Calculated properties

MgO (magnesia) (No. 225), pair made of F on the O site and B on the Mg site (F_O–B_Mg), charge 0, atom: B with 2 O at 1.46 to 1.47 Å and 3 Mg at 2.30 to 2.35 Å, part of the defect by r²SCAN → ground-state Bader charge of B 0.91 e
amorphous Si3N4 with 4.3 NH2 and 4.3 NH per nm², etch step (*N)2SiF2 + HF(g) → (*N)SiF3 + *NH (HF breaking the Si-N back bond, with a neighbouring group of the surface as the proton's relay; once the site has reacted with 1 HF), at the Si that starts bonded to F at 1.59, F at 1.60, N at 1.72 and N at 1.73 Å, whose 1.73 Å bond breaks, 1.16 nm² cell by RPBE//r²SCAN+rVV10 (remark: r2SCAN+rVV10 missed its lab check on barriers; its edge-sharing tetrahedra may be unusually reactive; one patch of a glass that a learned potential made; one site of one small amorphous model; the surface is metastable, as it has a lower form) → ΔE‡ relative to the adsorbed reactants 0.85 eV, energy of the transition state with respect to the infinitely separated reactants 0.45 eV, back-reaction barrier 1.56 eV
h-BN (P63/mmc), N on B's site, at the measured lattice, charge -1, spin 1/2, about Cs symmetry, nucleus: N with 2 N at 1.42 Å, part of the defect and with the most spin by HSE (remark: a lower, rearranged state exists) → net p-electron spin within the atom's projector augmented-wave sphere 0.464 electrons
a-InGaZnO (In:Ga:Zn = 2:3:1), Ga atom (bonded to 4 O at 1.83 to 1.88 Å) (the 5th highest in coupling of 5 such), sample 3, generated by quenching, no defect introduced by r²SCAN with semicore states (remark: such values missed their lab check; a learned potential made the glass) → ⁷¹Ga quadrupole coupling C_Q (eQV_zz/h) -12.3 MHz
anosovite-type tantalum(V) nitride, Ba on the Ta site (Ba_Ta), 4c site, 6 nitrogen neighbours, average distance 2.08 Å, chemical potentials fixed at the pure-element values by rev-vdW-DF2 with HSE06 band edges (remark: not converged with the cell's size; not checked against measurements) → formation energy with the Fermi level at midgap 5.65 eV, favored charge state for the Fermi level at the gap center -3 e
amorphous In-Ga-Zn oxide (In:Ga:Zn = 3:1:2), Ga atom (bonded to 4 O; 3.45 Å from the defect) at an O vacancy (charge 0; the missing O was bonded to 1 In and 2 Zn; nearest metals Zn at 1.7 Å, Zn at 1.8 Å, In at 1.8 Å, In at 3.2 Å and Ga at 3.5 Å) by HSE06 on r²SCAN geometries (remark: such values missed their lab check; a learned potential made the glass) → ⁷¹Ga quadrupole coupling C_Q (eQV_zz/h) 20.1 MHz
4H-silicon carbide, pair made of Sc on the Si site and P on the Si site (Sc_Si–P_Si), ground-state configuration in each charge state by r²SCAN (remark: not checked against measurements) → algebraically smallest eigenvalue of Pij, the elastic dipole tensor, in the +1 charge state with EF at the valence-band edge (positive if the crystal expands) 1.9 eV, elastic dipole P_mid (intermediate eigenvalue, positive for outward expansion of the crystal), charge +1, EF = VBM 11.1 eV, maximum eigenvalue of the elastic dipole tensor Pij for q = +1 and EF = E_VBM (positive = expansive) 15.2 eV
carbon on the oxygen site with added hydrogen near the interface of a-Al₂O₃ on a-InGaZnO₄, in the amorphous InGaZnO₄, 6.9 Å away from interface 1 by HSE (remark: one site in one model; its depth differs with its charge) → net spin moment, q = +4 1 Bohr magnetons, Hirshfeld spin population of the most spin-polarized atom, C, charge state +4 0.40 Bohr magnetons
ZrSi2 (Cmcm), Mg on Zr's site, rich limits set by the pure elements or spontaneous vacancies, ignoring other compounds by PBEsol on r²SCAN geometries (remark: not checked against measurements) → defect formation energy of dissolved Mg, Zr-rich chemical potentials, bulk Mg reference 2.91 eV, defect formation energy of dissolved Mg, Si-rich chemical potentials, bulk Mg reference 0.63 eV
luzonite Ga3AlAs4 (P-43m), interstitial Ni, an ordered alloy by G₀W₀@r²SCAN + r²SCAN relaxation energies (remark: a lower state may be missing; less sure for a partly filled d or f shell; not converged with the cell's size; not checked against measurements) → (+/0) level relative to the valence band maximum 0.55 eV
diffusion of tungsten along the Σ3 (112)[1-10] symmetrical tilt grain boundary in body-centered cubic molybdenum by GGA-PBEsol (remark: the same calculation in r2SCAN missed its lab check) → W_Mo–V_Mo pair migration barrier along [1-10] 1.47 eV, W_Mo–V_Mo pair migration barrier along [11-1] 1.24 eV
Si solute at the Σ13(431)[-111] symmetric tilt grain boundary of fcc Cu, replacing Cu, 1.02 solute atoms per nm² by PBEsol + Landauer transport (remark: the same calculation in r2SCAN missed its lab check on pure metals' clean boundaries; may not be converged) → segregation-induced change in GB specific resistance 0.027 fΩ m², Sharvin-corrected specific resistance 0.168 fΩ m², 1 − T̄ (T̄ = mean electron transmission probability) 16.3 %, Landauer conductance per unit area 0.9689 ×10¹⁵ S/m²
O at an interstitial site in amorphous In-Ga-Zn oxide (In:Ga:Zn = 3:2:1 at. ratio), charge state -1, O–Zn bond length 1.98 Å, O–In bond lengths 2.09 and 2.20 Å by r²SCAN (remark: a learned potential made the glass) → Bader charge on that O atom -1.29 e
antiparallel bilayer of MgBr2 on ZrSe2 with its upper layer shifted 7/12 of the cell's long diagonal from AbC CbA stacking, strain-matched to a common lattice, stacking letters run upward with anion sites capitalized, AbC AcB falls at 1/3 by r²SCAN+rVV10 (remark: not checked against measurements) → energy referenced to the AbC AcB stacking order 13.07 meV per unit cell, distance from the top atomic plane of the lower layer to the bottom atomic plane of the upper layer 3.332 Å, electrostatic potential difference (vacuum above minus vacuum below) 88.0 mV
third transition state (TS3) in the mechanism by which H₃PO₄ breaks the Si–N bond of SiF₃-N(CH₃)SiH₃ (a cluster representing SiCN) in water, 3 further explicit waters, etchant at 1 mol/L, associative path; at this point: Si-O forms by B3LYP-D4/C-PCM → Si(central)–N(leaving) bond length 1.918 Å, absolute value of the imaginary frequency 77 cm⁻¹, d(Si–O) of the forming bond 2.874 Å, angle between the forming bond and the leaving-group bond 70 °
gaseous TiEt4⁻, doublet, anion of: tetraethyltitanium by ωB97X-D3(BJ) → Ti Hirshfeld charge 0.39 e, net charge on each ethyl moiety from Hirshfeld population analysis -0.35 e, Hirshfeld spin population on the Ti atom 0.91, Hirshfeld spin population on each ethyl ligand 0.02